First-principles data

Q: What does r²SCAN give for ordered Zn0.5Cd0.5Sn2O3 (space group Pm, monoclinic)?
A: The volume is 18.1 Å³/atom.

Task: estimate the PET-OMat-S (machine-learned potential) result for HfN3Ti2 (space group C2/m, monoclinic) (+1% biaxial strain in the (010) plane, other dimensions held).
Answer: energy relative to the unstrained cell 3.771 meV/atom and mean in-plane stress, positive in tension 5.638 GPa

Q: What does BEEF-vdW give for Co2GaLa (space group P63/mmc, hexagonal)?
A: The formation energy is -0.28 eV/atom.

Task: estimate the HSE result for Ba2TlNbO6 (space group R-3).
Answer: calculated band gap 3.70 eV

Task: estimate the LDA result for CuNZr3 (space group Cmcm, orthorhombic) (remark: doubtful: it includes the strain energy of another functional's geometry).
Answer: formation energy -1.04 eV/atom

Task: estimate the MS-B86bl result for Ni7Pt (space group P-6m2, hexagonal).
Answer: magnetic moment 0.65 μB/atom

Q: What does r²SCAN give for AlHRbSb (space group P63mc, hexagonal)?
A: The volume is 27.6 Å³/atom.

Task: estimate the GGA-PBEsol result for ordered Ba0.5Sr0.5ZrO3 (space group Imm2, orthorhombic) (-1% uniaxial strain along [100]).
Answer: volume 14.1 Å³/atom

Q: What does r²SCAN give for ordered Cd0.2Mg0.2Zn0.6O (space group P1, triclinic) (-2.4% uniaxial strain along [010])?
A: The volume is 12.6 Å³/atom.

Task: estimate the r²SCAN result for NbNi4Ru2Si10W (space group C2, monoclinic) (at 3 GPa).
Answer: density of states within about 0.4 eV of the Fermi level 0.243 states/eV per atom

Task: estimate the LDA result for CaGeO8P2 (space group C2/c, monoclinic) (remark: doubtful: it includes the strain energy of another functional's geometry).
Answer: formation energy -2.69 eV/atom

Task: estimate the GGA-PBEsol result for AlCo3Mo2 (space group P4/mmm, tetragonal).
Answer: density of states within about 0.2 eV of the Fermi level 0.533 states/eV per atom and energy relative to the Cmmm structure -82.97 meV/atom

Q: What does rev-vdW-DF2 give for Br4NaOOs (space group C2/m, monoclinic) (remark: doubtful: the average over energy may be far from the value at the Fermi level itself, and can even change the other way)?
A: The density of states within about 0.2 eV of the Fermi level is 0.863 states/eV per atom.

Q: What does r²SCAN give for Zr8Pt4Zn3Hg (space group Immm)?
A: The longest distance from Pt to its first shell of neighbours is 3.191 Å.

Q: What does r²SCAN give for AgCoLa2 (space group P21/m, monoclinic) (+1.5% uniaxial strain along [010])?
A: The volume is 25.4 Å³/atom.

Task: estimate the GGA-PBEsol result for ordered BaIn2.5Al1.5 (space group P-4m2, tetragonal) (-0.75% biaxial strain in the (001) plane).
Answer: energy relative to the unstrained cell 0.835 meV/atom and mean in-plane stress, positive in tension -0.655 GPa